hybrid DFT (HSE06) gives monoclinic Mo₄SeTe₇ (Cm) a theoretical band-gap energy of 1.14 eV.
DFT-PBEsol gives monoclinic InGaSTe₂ (Cc) a formation energy of -0.36 eV atom⁻¹.
TASK gives tetragonal Sr₃Y₂Ag₂O₅Se₂ (I4/mmm) a reciprocal of the direction-averaged inverse hole effective mass of 1.083 mₑ.
N12 gives monoclinic Sr₂CaSnTe₂Se₂ (P2/m) (shear strain of +1.2% between the [001] and [010] directions) a theoretical band-gap energy of 1.69 eV.